Calculated properties

When Os2Ge3 (P-4c2) is calculated with r2SCAN, the ρ is 12.82 g/cm³, the signed distance to the hull of all other phases (positive above) is 11 meV atom⁻¹ and the cohesion energy is 5.62 eV per atom. In experiments on Os2Ge3 (orthorhombic, Ru2Si3 type, Pbcn), the density is 12.82 g/cm³.
When Lu7ScNb8C16 (P-1, No. 2) (treated as non-magnetic) is calculated with r2SCAN, the ρ is 9.21 g/cm³, the cohesion energy is 7.17 eV per atom and the density of states at the Fermi level is 0.144 per eV per atom.